DFT results

We ran the study of a defect (r2SCAN+rVV10, against HSE06's band edges) on Ag_i in Bi2OS2 (P4/nmm) and found that its defect formation energy at mid-gap under the most favorable growth conditions is 0.76 eV and its energy to form the interstitial from its elemental reservoir at a mid-gap Fermi level is 0.76 eV.

We ran RPBE on the (001) facet of Sr7Bi3O2 (I4/mmm) (remark: relaxed again to a c axis 6% longer than its try's) and found that its RPBE-calculated hydrogen adsorption energy ΔE_H* is -0.97 eV, its ΔE_OH* (RPBE) is -2.42 eV and its DFT-RPBE adsorption energy of atomic hydrogen minus that of OH is 1.45 eV.

We ran r2SCAN+rVV10 on the (105) facet of SrBe2As2 (I4/mmm) and found that its surface formation energy is 0.74 J/m2.

When Cu8Al7ZrO16 (R-3m) is calculated with B3LYP, the net magnetization is 0.00 Bohr magnetons per atom.

When LiNbO3-type ZnGeO3 is calculated with derived from HSE06, and from the study of self-trapping (r2SCAN, with the carrier's self-interaction removed), with any spin-orbit correction, the theoretical bandgap with any SOC correction, minus the depth of the hole polaron level is 2.60 eV.

We ran DFT-r2SCAN on the (001) facet of BaPd5Si2 (Immm) and found that its work function is 2.57 eV.

When Mg40Zn7SnN32 (Imm2) is calculated with r2SCANh, the theoretical Eg is 0.84 eV.

When Mn2GaSbO6 (R3) is calculated with r2SCAN+U, the incompressibility is 168 GPa.

When monoclinic AlNbO4 is calculated with DFT-r2SCAN, the theoretical density is 4.31 g/cm^3, the formation energy with respect to competing phases is 51 meV/atom and the E_coh is 6.60 eV/atom.

We ran r2SCAN+rVV10 on Li2ZnSnS4 (Pmn21) and found that its theoretical density is 3.22 g/cm^3, its formation energy with respect to competing phases is 0 meV/atom and its E_coh is 3.62 eV/atom. When Li2ZnSnS4 (phase not stated) is measured, the density is 3.173 g/cm³ (calculated from X-ray cell).

We ran DFT-r2SCAN on a neutral O vacancy in scheelite-type LuVO4 (I41/a) (O-rich) and found that its E_form is 4.75 eV.

When the (100) facet of Tb3NS3 (Pnma) is calculated with band alignment in G0W0 (on r2SCAN's bands) (remark: 4f levels left out), the E_vac − E_VBM at the G0W0 level is 6.03 eV, the depth of the G0W0 quasiparticle conduction band edge below the vacuum level is 3.45 eV, the VBO relative to Si (G_0W_0, lowest-energy facet, positive for a VBM below that of Si) is 0.09 eV, the G₀W₀ limiting barrier height for carriers from silicon is 0.09 eV and the G0W0 conduction band offset at the most stable surface relative to silicon is 1.17 eV.

When Ag2In2SiS6 (Cc) is calculated with r2SCAN+rVV10, the cell volume per atom is 22.5 Å^3/atom.

When H_i in Sr7Nb6O21 (R-3) is calculated with DFT-r2SCAN, the partial atomic volume of a single added H atom is 0.2 Å3 and the total magnetic moment of the cell with one extra H atom relative to the pristine cell is 0.00 μB.

When the (210) facet of ScCu (Pnma) is calculated with DFT-r2SCAN, the work function is 3.74 eV.

When LuScSiO5 (C2/c) is calculated with DFT-HSE06, the theoretical Eg is 6.25 eV.